Relaxed structures from a DFT study of the ligand transfer F* + SiCl2(CH3)2 → Cl* + SiFCl(CH3)2, which hands Cl to a top Al atom (originally bonded to 2 O and 2 F) on amorphous Al2O3 with 7.2 F per nm²

They can include metastable forms and reference structures, such as a clean host or a free molecule. Learned potentials proposed many of the starting structures, and made any amorphous part.

A slab (Al36C2Cl2F8H12O53Si), relaxed in r2SCAN+rVV10 with the first 52 atoms held:
114
Lattice="10.3634 0 0 -0.0736 10.699 0 0 0 27.5" pbc="T T F"
H 0.559 4.656 6
H 9.607 0.713 6.199
H 5.632 10.403 6.731
O 0.467 5.129 6.829
O 9.748 10.666 6.761
H 9.216 6.821 7.071
O 5.081 10.394 7.52
H 5.85 3.325 7.611
H 1.074 0.032 7.696
O 8.667 6.339 7.703
O 9.895 2.857 7.856
O 7.309 9.059 7.923
O 7.394 1.112 8.008
O 5.21 2.731 8.013
O 2.407 3.369 8.13
Al 9.449 4.684 8.081
Al 1.776 5.05 8.104
O 2.843 6.349 8.106
Al 8.641 10.293 8.097
O 1.708 0.529 8.281
Al 1.059 2.227 8.485
Al 5.694 1.061 8.626
O 7.882 4.029 8.639
O 9.609 8.793 8.656
Al 8.473 2.212 8.85
Al 5.698 9.097 8.78
Al 8.071 7.672 8.858
O 3.776 9.044 9.201
Al 3.864 3.176 9.336
O 0.419 4.942 9.326
O 9.387 0.712 9.424
Al 3.141 7.388 9.432
O 4.031 1.361 9.509
O 6.329 7.542 9.528
Al 2.936 10.63 9.5
O 5.972 10.427 9.972
Al 6.879 4.149 10.114
O 0.801 2.328 10.245
O 5.134 4.168 10.174
Al 10.305 8.272 10.16
O 1.593 7.613 10.329
O 9.011 7.104 10.36
O 7.605 2.534 10.503
O 2.728 4.054 10.619
Al 0.226 0.58 10.739
O 4.096 6.629 10.674
Al 0.954 4.024 10.781
O 1.936 10.629 10.955
O 7.274 5.504 11.122
Al 5.875 6.843 11.183
O 9.971 9.604 11.252
Al 4.009 4.947 11.604
Al 5.914 10.109 11.645
Al 8.882 5.893 11.705
O 10.037 4.493 11.911
Al 1.987 7.349 12.038
Al 8.091 1.855 12.077
O 9.8 1.288 12.237
O 6.329 8.446 12.201
O 2.378 5.758 12.424
O 6.963 0.571 12.538
O 5.29 5.866 12.573
O 4.441 10.574 12.566
O 0.327 7.512 12.717
Al 2.6 10.448 12.687
Al 10.043 9.193 12.943
O 2.817 8.561 13.046
O 2.353 1.535 13.217
O 8.031 3.175 13.228
O 3.712 3.945 13.163
O 8.713 5.889 13.535
Al 0.615 1.289 13.612
O 0.922 10.251 13.578
Al 9.602 4.149 13.771
Al 5.542 0.533 13.914
Al 7.028 8.545 13.903
O 8.751 8.652 13.917
Al 2.451 4.949 14.025
O 5.484 2.281 14.056
Al 3.657 2.445 14.074
Al 5.236 5.918 14.281
Al 10.18 6.774 14.309
O 0.701 5.197 14.384
O 10.341 2.596 14.549
Al 6.917 3.15 14.623
Al 2.896 7.917 14.714
O 3.541 6.26 14.79
O 6.511 7.113 14.77
O 6.502 10.056 14.781
F 3.994 0.753 14.937
O 6.213 4.699 15.081
F 1.199 7.708 15.162
F 2.753 3.46 15.262
Al 7.718 5.791 15.304
F 9.418 0.23 15.444
O 8.641 4.219 15.449
O 7.598 1.89 15.748
F 3.72 8.899 15.739
F 9.176 6.793 15.781
Al 7.76 0.119 15.903
Al 9.256 2.625 15.973
F 7.325 5.98 17.176
H 4.204 5.72 17.299
F 9.865 2.437 17.487
H 6.038 3.246 17.771
H 4.803 7.329 17.757
Cl 7.477 9.928 17.787
C 4.705 6.29 18.084
Si 6.347 5.572 18.467
C 6.489 3.75 18.628
H 7.533 3.439 18.707
H 4.069 6.272 18.971
H 5.97 3.41 19.527
Cl 7.238 6.526 20.024

A slab (Al36C2Cl2F8H12O53Si), relaxed in r2SCAN+rVV10 with the first 52 atoms held:
114
Lattice="10.3634 0 0 -0.0736 10.699 0 0 0 27.5" pbc="T T F"
H 0.559 4.656 6
H 9.607 0.713 6.199
H 5.632 10.403 6.731
O 0.467 5.129 6.829
O 9.748 10.666 6.761
H 9.216 6.821 7.071
O 5.081 10.394 7.52
H 5.85 3.325 7.611
H 1.074 0.032 7.696
O 8.667 6.339 7.703
O 9.895 2.857 7.856
O 7.309 9.059 7.923
O 7.394 1.112 8.008
O 5.21 2.731 8.013
O 2.407 3.369 8.13
Al 9.449 4.684 8.081
Al 1.776 5.05 8.104
O 2.843 6.349 8.106
Al 8.641 10.293 8.097
O 1.708 0.529 8.281
Al 1.059 2.227 8.485
Al 5.694 1.061 8.626
O 7.882 4.029 8.639
O 9.609 8.793 8.656
Al 8.473 2.212 8.85
Al 5.698 9.097 8.78
Al 8.071 7.672 8.858
O 3.776 9.044 9.201
Al 3.864 3.176 9.336
O 0.419 4.942 9.326
O 9.387 0.712 9.424
Al 3.141 7.388 9.432
O 4.031 1.361 9.509
O 6.329 7.542 9.528
Al 2.936 10.63 9.5
O 5.972 10.427 9.972
Al 6.879 4.149 10.114
O 0.801 2.328 10.245
O 5.134 4.168 10.174
Al 10.305 8.272 10.16
O 1.593 7.613 10.329
O 9.011 7.104 10.36
O 7.605 2.534 10.503
O 2.728 4.054 10.619
Al 0.226 0.58 10.739
O 4.096 6.629 10.674
Al 0.954 4.024 10.781
O 1.936 10.629 10.955
O 7.274 5.504 11.122
Al 5.875 6.843 11.183
O 9.971 9.604 11.252
Al 4.009 4.947 11.604
Al 5.915 10.114 11.646
Al 8.882 5.895 11.704
O 10.038 4.497 11.909
Al 1.989 7.343 12.037
Al 8.095 1.856 12.078
O 9.8 1.282 12.242
O 6.331 8.448 12.197
O 2.378 5.751 12.424
O 6.963 0.575 12.541
O 5.288 5.868 12.572
O 4.441 10.572 12.568
O 0.325 7.507 12.713
Al 2.598 10.445 12.686
Al 10.045 9.188 12.939
O 2.824 8.552 13.04
O 2.343 1.527 13.231
O 8.039 3.175 13.235
O 3.716 3.943 13.168
O 8.712 5.891 13.534
Al 0.599 1.269 13.635
O 0.933 10.234 13.567
Al 9.612 4.161 13.764
Al 5.532 0.524 13.923
Al 7.027 8.538 13.895
O 8.752 8.644 13.914
Al 2.451 4.948 14.03
O 5.483 2.271 14.07
Al 3.65 2.441 14.079
Al 5.231 5.911 14.282
Al 10.177 6.784 14.312
O 0.702 5.211 14.386
O -0.002 2.623 14.541
Al 6.917 3.139 14.621
Al 2.897 7.915 14.712
O 3.54 6.258 14.795
O 6.506 7.112 14.763
O 6.515 10.056 14.779
F 3.991 0.744 14.944
O 6.228 4.694 15.057
F 1.197 7.718 15.161
F 9.463 0.25 15.257
F 2.743 3.458 15.261
Al 7.713 5.795 15.285
O 8.659 4.243 15.466
O 7.642 1.891 15.74
F 3.719 8.909 15.725
Al 7.834 0.12 15.821
F 9.162 6.807 15.781
Al 9.284 2.663 15.963
F 7.245 5.986 17.162
F 9.896 2.39 17.465
Cl 7.739 9.913 17.715
H 7.659 3.106 18.375
H 5.975 3.676 18.465
Si 7.534 5.539 18.741
C 6.98 3.795 18.879
Cl 9.546 5.71 18.96
H 5.555 6.735 19.517
H 6.977 7.79 19.502
C 6.625 6.784 19.732
H 6.947 3.504 19.931
H 6.77 6.6 20.798
